Computed values

We ran r²SCAN on Sc4GaC2Bi in P-6m2 (on the lattice of Sc4GaC2Sb) and found that its density of electronic states g(E) within roughly 0.2 eV on either side of the Fermi level is 0.259 states/eV per atom, its G_Hill is 65.89 GPa, its VRH Young's modulus is 163.9 GPa, its elastic tensor component C11 is 210.4 GPa, its elastic tensor component C12 is 73.09 GPa and its elastic tensor component C13 is 48.39 GPa.
When cubic SnTi₃ in Pm3̄m (+2.4% biaxial strain in the (110) plane) is calculated with rev-vdW-DF2, the volume per atom is 18.2 Å^3/atom.
We ran HSE06 on TlAuCdS2 in P2/c and found that its calculated E_gap is 1.26 eV.
When tetragonal GaCoMn₂ in P4/mmm is calculated with GGA-PBEsol, the lowest ω_opt(Γ) (< 0 if imaginary) is 118.8 cm^-1.